First-principles data

Crystal & Case & Theory & Remark & ¹¹⁵In NQCC (C_Q) [MHz] \\
\hline
amorphous In-Ga-O with In:Ga = 1:1 & In atom (bonded to 6 O and 1 H; to 6 O without the defect; 2.30 Å from the defect) at interstitial H (charge -1; as H on metal; nearest metals Ga at 1.8 Å, In at 2.1 Å, In at 2.3 Å, In at 3.0 Å and Ga at 3.3 Å) & HSE06 on r2SCAN geometries & such values missed their lab check, which had only other elements; a learned potential made the glass; usually not the lowest form at this charge & -204 \\